## Sc5Si2Te2 [Cmcm]
r2SCAN results
theoretical density: 4.39 g cm⁻³
energy relative to competing phases: 175 meV/atom
atomization energy per atom: 4.67 eV per atom
total DOS at the Fermi energy: 0.59 per eV per atom

## LaNi4Pt(041) slab [Cmmm]
r2SCAN results
surface energy γ: 1.9 J/m2

## HgAs2 [P6_3/mmc]
r2SCAN results
theoretical density: 6.91 g cm⁻³
energy relative to competing phases: 9 meV/atom
atomization energy per atom: 2.05 eV per atom

## Sr2PdO3 [Immm]
HSE06 results
enthalpy of formation: -2.1 eV per atom